r²SCAN+rVV10 gives the reaction Mn(EtCp)2 → C14H17Mn* + H* (by C-H scission; Mn(EtCp)2 = bis(ethylcyclopentadienyl)manganese) on clean Ru(0001) surface (cell footprint 1.01 nm²) (remark: this method missed its lab check on barriers; crowded by its periodic images; the adsorbed molecule has a nearly broken bond) an E<sub>TS</sub> − E<sub>IS</sub>, with the adsorbed state as initial state (IS) of 0.26 eV.

r²SCAN+rVV10 gives the reaction Ru(cymene)(chd·H)* + H2 → RuH(cymene)* + chd·H2 on O-Ru(cymene)(chd·H)*-decorated amorphous HfO<sub>2</sub> (6.7 OH per nm²), made by O-H* + Ru(cymene)(chd) → O-Ru(cymene)(chd·H)* (cell footprint 1.19 nm²) (remark: not checked against measurements; a lower path may exist; an unconfirmed saddle; one patch of a glass that a learned potential made) an E<sub>TS</sub> − E<sub>IS</sub>, with the adsorbed state as initial state (IS) of 1.24 eV and an energy of the transition state with respect to the separated reactants of 1.11 eV.

HSE06-D3(BJ)//r²SCAN+rVV10 gives the reaction Mo(cht)(CO)2* + H2 → Mo(cht)(CO)2(H2) (which leaves the surface) on product state of Mo(cht)(CO)<sub>3</sub> → Mo(cht)(CO)<sub>2</sub>* + CO on amorphous Ta<sub>2</sub>O<sub>5</sub> with 4.7 OH per nm² (cell footprint 1.27 nm²) (remark: not checked against measurements; one patch of a glass that a learned potential made; the slab has a lower form) an E<sub>TS</sub> − E<sub>IS</sub>, with the adsorbed state as initial state (IS) of 0.82 eV, an energy of the transition state with respect to the separated reactants of 0.68 eV, a reaction energy before product desorption, relative to the separated reactants of 0.28 eV, a ΔE<sub>r</sub> for non-interacting reactants going to non-interacting products of 1.52 eV and an E<sub>des</sub> of the gaseous product of 1.23 eV.

r²SCAN+rVV10 predicts that the reaction WCl4* + H2 → WHCl3* + HCl on copper native-oxide model Cu<sub>2</sub>O(100) (5.6 bridging OH nm⁻²) with the O-WCl<sub>4</sub>* formed by O-H* + WCl<sub>5</sub> → O-WCl<sub>4</sub>* + HCl (cell footprint 1.43 nm²) (remark: not checked against measurements) has an E<sub>TS</sub> − E<sub>IS</sub>, with the adsorbed state as initial state (IS) of 1.05 eV, an energy of the transition state with respect to the separated reactants of 0.97 eV, a reaction energy before product desorption, relative to the separated reactants of 0.83 eV, a ΔE<sub>r</sub> for non-interacting reactants going to non-interacting products of 1.28 eV and an E<sub>des</sub> of the gaseous product of 0.45 eV.

ωB97M-V//r²SCAN+rVV10 gives the reaction Hf(NEtMe)4 → Hf(NEtMe)3* + NEtMe* (opening one of the surface's Si-O bonds; Hf(NEtMe)4 = tetrakis(ethylmethylamido)hafnium) on amorphous SiO<sub>2</sub> surface with a Si-CH<sub>3</sub> density of 4.1 nm⁻² (cell footprint 1.45 nm²) (remark: r2SCAN+rVV10 missed its lab check on barriers; a lower path may exist; may include the release of crowding strain; one patch of a glass that a learned potential made; the saddle covers only part of the step; the slab may have a lower form) an E<sub>TS</sub> − E<sub>IS</sub>, with the adsorbed state as initial state (IS) of 1.48 eV and an energy of the transition state with respect to the separated reactants of 0.50 eV.

RPBE//r²SCAN+rVV10 predicts that the reaction C2H5O* → C2H4 + OH* at a full inhibitor layer of ethanol (bound by EtOH → C2H5O* + ½ H2; 5.9 per nm²) on clean Mo(110) surface (cell footprint 1.54 nm²) (remark: r2SCAN+rVV10 missed its lab check on layers' densities and losses; the reference surface relaxed to a lower form) has an activation barrier of 1.28 eV, a maximum barrier from a local minimum on the reaction path of 1.71 eV, a heat of reaction at the DFT energy level (ΔE), to adsorbed products of 0.58 eV, a ΔE<sub>r</sub> (gaseous product desorbed) of 0.36 eV and an E<sub>des</sub> of the gaseous product of -0.22 eV.

optB88-vdW//r²SCAN+rVV10 predicts that the reaction BuSH → SBu* + H* (by S-H scission, on the surface's metal atoms; BuSH = butanethiol) on distorted cubic TaN(100), bare (cell footprint 1.54 nm²) (remark: r2SCAN+rVV10 missed its lab check on barriers; a structure isn't fully relaxed; its electronic state is in doubt; the ideal slab's distortion is peculiar to this cell) has an E<sub>TS</sub> − E<sub>IS</sub>, with the adsorbed state as initial state (IS) of 0.16 eV and an energy of the transition state with respect to the separated reactants of -1.16 eV.

r²SCAN+rVV10 predicts that the reaction Si-H* + Si3H8 → Si-SiH2(SiH3)* + SiH4 on Si(110), with one H on each top Si atom (1.25 nm² cell) (remark: this method missed its lab check on barriers) has an E<sub>TS</sub> − E<sub>IS</sub>, with the adsorbed state as initial state (IS) of 2.42 eV and an energy of the transition state with respect to the separated reactants of 2.09 eV.

optB88-vdW//r²SCAN+rVV10 gives the reaction Si-H* + Hf(NEtMe)4 → Si-Hf(NEtMe)3* + HNEtMe (Hf(NEtMe)4 = tetrakis(ethylmethylamido)hafnium) on Si<sub>0.5</sub>Ge<sub>0.5</sub>(100)-2×1 surface with one hydrogen atom bonded to each end of every dimer (cell footprint 1.22 nm²) (remark: r2SCAN+rVV10 missed its lab check on barriers; crowded by its periodic images; one random arrangement of the alloy) an E<sub>TS</sub> − E<sub>IS</sub>, with the adsorbed state as initial state (IS) of 0.60 eV.

optB88-vdW//r²SCAN+rVV10 predicts that the reaction O-H* + HfCp(NMe2)3 → O-Hf(C5H5)(NMe2)2* + HNMe2 (HfCp(NMe2)3 = (cyclopentadienyl)tris(dimethylamido)hafnium) on hydroxylated wurtzite ZnO(0001), with 5.6 bridging OH per nm² (1.08 nm² cell) (remark: r2SCAN+rVV10 missed its lab check on barriers; a lower path may exist; a lower, reacted state exists; includes a rearrangement of the surface; other bonds change too; the adsorbed molecule has a nearly broken bond; the polar slab has an unscreened field) has an E<sub>TS</sub> − E<sub>IS</sub>, with the adsorbed state as initial state (IS) of 0.12 eV.

r²SCAN+rVV10 gives the reaction C4H12NSi* + H2 → C4H13NSi + H* at a full inhibitor layer of bis(dimethylamino)dimethylsilane (bound by SiMe2(NMe2)2 + H* → SiC4H12N* + C2H7N; 2.8 per nm²) on wurtzite-type CoO(0001) surface with a bridging OH coverage of 5.7 nm⁻² (model of the native oxide of Co) (cell footprint 1.40 nm²) (remark: this method missed its lab check on layers' densities and losses; a higher saddle may lie on the way) an E<sub>TS</sub> − E<sub>IS</sub>, with the adsorbed state as initial state (IS) of 2.32 eV and an energy of the transition state with respect to the separated reactants of 2.27 eV.

optB88-vdW//r²SCAN+rVV10 gives the reaction Si2H6 → SiH3* + SiH3* on H-terminated Ge(100)-(2×1), one H per surface dimer atom (cell footprint 1.28 nm²) (remark: r2SCAN+rVV10 missed its lab check on barriers; a lower path may exist) an E<sub>TS</sub> − E<sub>IS</sub>, with the adsorbed state as initial state (IS) of 2.35 eV and an energy of the transition state with respect to the separated reactants of 1.89 eV.

RPBE//r²SCAN+rVV10 gives the reaction C8H17S* → C8H16 + SH* at a full inhibitor layer of 1-octanethiol (bound by OctSH → C8H17S* + ½ H2; 6.1 per nm²) on clean W(110) surface (cell footprint 1.48 nm²) (remark: r2SCAN+rVV10 missed its lab check on layers' densities and losses; a higher saddle may lie on the way; the saddle may be that of another motion) an activation barrier of 2.25 eV.

rev-vdW-DF2//r²SCAN+rVV10 gives the reaction Hf(MeCp)2Me(OMe) → Hf(MeCp)2Me* + OMe* (Hf(MeCp)2Me(OMe) = methoxo(methyl)bis(methylcyclopentadienyl)hafnium) on bare C54-TiSi2(001) (1.57 nm² cell) (remark: r2SCAN+rVV10 missed its lab check on barriers; a lower, reacted state exists; the saddle may be that of another motion; the slab has a lower form) an E<sub>TS</sub> − E<sub>IS</sub>, with the adsorbed state as initial state (IS) of 0.23 eV.

RPBE//r²SCAN+rVV10 gives the reaction HfCp(NMe2)3 → Hf(NMe2)3* + C5H5* (HfCp(NMe2)3 = (cyclopentadienyl)tris(dimethylamido)hafnium) on clean Cu(100) surface (cell footprint 1.01 nm²) (remark: r2SCAN+rVV10 missed its lab check on barriers; a higher saddle may lie on the way; crowded by its periodic images; the adsorbed molecule has a nearly broken bond) an E<sub>TS</sub> − E<sub>IS</sub>, with the adsorbed state as initial state (IS) of 0.74 eV.

optB88-vdW//r²SCAN+rVV10 gives the reaction C3H7Cl2Si* + H2 → C3H8Cl2Si + H* at a full inhibitor layer of trichloro(propyl)silane (bound by Si(nPr)Cl3 → SiC3H7Cl2* + Cl*; 1.7 per nm²) on clean TiN(100) (cell footprint 1.78 nm²) (remark: r2SCAN+rVV10 missed its lab check on layers' densities and losses) an E<sub>TS</sub> − E<sub>IS</sub>, with the adsorbed state as initial state (IS) of 1.37 eV, an energy of the transition state with respect to the separated reactants of 1.08 eV, a reaction energy before product desorption, relative to the separated reactants of 0.58 eV, a ΔE<sub>r</sub> for non-interacting reactants going to non-interacting products of 2.15 eV and an E<sub>des</sub> of the gaseous product of 1.57 eV.

r²SCAN+rVV10 gives the reaction Ru(EtCp)* + H2 → RuH* + EtCpH on amorphous MoO3 with 4.1 OH per nm² (a model of molybdenum's native oxide), carrying the product of O-H* + Ru(EtCp)(NC4H4) → O-Ru(EtCp)* + pyrrole (cell footprint 1.46 nm²) (remark: not checked against measurements; from a constrained structure, not a true saddle; one patch of a glass that a learned potential made; the precursor's own reaction is doubtful) an E<sub>TS</sub> − E<sub>IS</sub>, with the adsorbed state as initial state (IS) of 0.41 eV and an energy of the transition state with respect to the separated reactants of 0.32 eV.

rev-vdW-DF2//r²SCAN+rVV10 gives the reaction Ru(tmm)(CO)3 → C7H5O3Ru* + H* (by C-H scission; Ru(tmm)(CO)3 = tricarbonyl(trimethylenemethane)ruthenium) on clean TiC(100) (cell footprint 1.21 nm²) (remark: r2SCAN+rVV10 missed its lab check on barriers; a lower, reacted state exists) an E<sub>TS</sub> − E<sub>IS</sub>, with the adsorbed state as initial state (IS) of 1.58 eV.

rev-vdW-DF2//r²SCAN+rVV10 predicts that the reaction MoH(C5H5)2* + H2 → MoH2(C5H5)2* + H* (with that H on an atom that held the fragment, and then MoC10H12 leaves to the gas) on amorphous TiO2 with 4.1 OH per nm², carrying the product of O-H* + MoCp2H2 → O-MoH(C5H5)2* + H2 (1.46 nm² cell) (remark: not checked against measurements; an approximate top, which may be no true saddle; one patch of a glass that a learned potential made) has an E<sub>TS</sub> − E<sub>IS</sub>, with the adsorbed state as initial state (IS) of 0.67 eV and an energy of the transition state with respect to the separated reactants of 0.57 eV.

rev-vdW-DF2//r²SCAN+rVV10 gives the reaction Mo(PhEt)(PhEt·H)* + H2 → MoH(PhEt)* + PhEt·H2 on amorphous Al<sub>2</sub>O<sub>3</sub> carrying chemisorbed O-Mo(PhEt)(PhEt·H)* (from Mo(PhEt)2 + O-H*, H added to one PhEt), 7.2 OH per nm² (cell footprint 2.22 nm²) (remark: not checked against measurements; a lower path may exist; a spin crossing wasn't calculated; a structure isn't fully relaxed; an unconfirmed saddle; its electronic state is in doubt; one patch of a glass that a learned potential made; the saddle may be that of another motion; the slab has a lower form) an E<sub>TS</sub> − E<sub>IS</sub>, with the adsorbed state as initial state (IS) of 1.36 eV and an energy of the transition state with respect to the separated reactants of 1.30 eV.

rev-vdW-DF2//r²SCAN+rVV10 predicts that the reaction C2H5O* → C2H4O + H* at a full inhibitor layer of ethanol (bound by EtOH → C2H5O* + ½ H2; 5.4 per nm²) on clean Co(0001) surface (cell footprint 1.47 nm²) (remark: r2SCAN+rVV10 missed its lab check on layers' densities and losses) has an activation barrier of 0.96 eV, a heat of reaction at the DFT energy level (ΔE), to adsorbed products of 0.68 eV, a ΔE<sub>r</sub> (gaseous product desorbed) of 1.07 eV and an E<sub>des</sub> of the gaseous product of 0.39 eV.

rev-vdW-DF2//r²SCAN+rVV10 predicts that the reaction MoOCl3* + H2 → MoHOCl2* + HCl on O-MoOCl<sub>3</sub>* product of O-H* + MoOCl<sub>4</sub> → O-MoOCl<sub>3</sub>* + HCl on hydroxylated monoclinic ZrO<sub>2</sub>(-111) with 4.5 bridging OH/nm² (cell footprint 1.33 nm²) (remark: not checked against measurements) has an E<sub>TS</sub> − E<sub>IS</sub>, with the adsorbed state as initial state (IS) of 1.30 eV, an energy of the transition state with respect to the separated reactants of 1.16 eV, a reaction energy before product desorption, relative to the separated reactants of 1.08 eV, a ΔE<sub>r</sub> for non-interacting reactants going to non-interacting products of 1.19 eV and an E<sub>des</sub> of the gaseous product of 0.11 eV.

rev-vdW-DF2//r²SCAN+rVV10 gives the reaction O-H* + Ru(EtCp)2 → O-Ru(EtCp)* + EtCpH (Ru(EtCp)2 = bis(ethylcyclopentadienyl)ruthenium) on amorphous RuO<sub>2</sub> film on Ru(0001) bearing 3.8 OH/nm² (model of the native oxide on Ru) (cell footprint 1.57 nm²) (remark: r2SCAN+rVV10 missed its lab check on barriers; a lower path may exist; its electronic state is in doubt; one patch of a glass that a learned potential made) an E<sub>TS</sub> − E<sub>IS</sub>, with the adsorbed state as initial state (IS) of 1.49 eV and an energy of the transition state with respect to the separated reactants of 0.46 eV.

optB88-vdW//r²SCAN+rVV10 gives the reaction O-H* + Hf(NMe2)4 → O-Hf(NMe2)3* + HNMe2 (with further changes of bonds; Hf(NMe2)4 = tetrakis(dimethylamido)hafnium) on GaN(0001) with 3/4 ML OH and 1/4 ML H<sub>2</sub>O on the top-layer Ga atoms (cell footprint 1.05 nm²) (remark: r2SCAN+rVV10 missed its lab check on barriers; a lower path may exist; a lower, reacted state exists; the polar slab has an unscreened field; the slab has a lower form) an E<sub>TS</sub> − E<sub>IS</sub>, with the adsorbed state as initial state (IS) of 0.31 eV.